Computed values

According to r2SCAN meta-GGA, Ca2Rh4InGa3 in P-4m2 has a resistivity × MFP, worst axis of 33.2 ×10⁻¹⁶ Ω m².
According to r2SCAN meta-GGA, ZrCo$_6$Zn$_6$ in Immm has a resistivity × MFP, worst axis of 22.6 ×10⁻¹⁶ Ω m² and a degree of spin polarization of the current of 51 %.
According to r2SCAN+rVV10, HgBi2 in C2/c has a resistivity × MFP, worst axis of 11.5 ×10⁻¹⁶ Ω m².
According to r2SCAN meta-GGA, BaZrPt in P4/nmm has a resistivity × MFP, worst axis of 24.2 ×10⁻¹⁶ Ω m².
According to r2SCAN meta-GGA, MgNiPt4Ga2 in P4/mmm has a resistivity × MFP, worst axis of 36.5 ×10⁻¹⁶ Ω m².
At the r2SCAN meta-GGA level, CoNi$_7$ in P$\bar{6}$m2 shows a resistivity × MFP, worst axis of 6.51 ×10⁻¹⁶ Ω m² and a degree of spin polarization of the current of 61 %.
At the r2SCAN meta-GGA level, tetragonal La2YSnC in P4/mmm, tetragonal shows a resistivity × MFP, worst axis of 24.8 ×10⁻¹⁶ Ω m².
At the r2SCAN meta-GGA level, MgPd$_5$Ga$_2$ in I4/mmm shows a resistivity × MFP, worst axis of 36.9 ×10⁻¹⁶ Ω m².